Computed values

aragonite (calcium carbonate) by r2SCAN shifted to the HSE06 gap -> refractive index at 589 nm (along a) 1.56, refractive index at 589 nm (along b) 1.74, refractive index at 589 nm (along c) 1.74 [experiment: refractive index = 1.63 (aragonite, at 589 nm, average over directions), refractive index = 1.63 (aragonite, at 589 nm, single value)]
Rh₃AlLi₄O₈ in R-3m by r2SCAN shifted to the HSE06 gap -> refractive index at 589 nm (across c) 2.39, refractive index at 589 nm (along c) 2.13
RuZnTlCl₆ in P312 by r2SCAN+rVV10 shifted to the HSE06 gap -> refractive index at 589 nm (across c) 2.31, refractive index at 589 nm (along c) 2.15
CsSb₂ in C2/m by r2SCAN+rVV10 shifted to the HSE06 gap -> refractive index at 589 nm (at 26° from a) 3.22, refractive index at 589 nm (along b) 3.02, refractive index at 589 nm (at 51° from c) 3.31
Cd₂MgCs₂Se₄ in C2/m by r2SCAN+rVV10 shifted to the HSE06 gap -> refractive index at 589 nm (at 5° from c) 2.37, refractive index at 589 nm (along b) 2.39, refractive index at 589 nm (nearly perpendicular to the bc plane) 2.46
BaMg2F7 in Cmmm by r2SCAN shifted to the HSE06 gap -> refractive index at 589 nm (along a) 2.13, refractive index at 589 nm (along b) 2.81, refractive index at 589 nm (along c) 1.19
Na2MgZr2Se6 in C2/m by r2SCAN+rVV10 shifted to the HSE06 gap -> refractive index at 589 nm (perpendicular to the ab plane) 2.73, refractive index at 589 nm (along a) 3.36, refractive index at 589 nm (along b) 3.37
SnLa₂SrO₆ in R-3 by r2SCAN shifted to the HSE06 gap -> refractive index at 589 nm (across c) 2.01, refractive index at 589 nm (along c) 1.95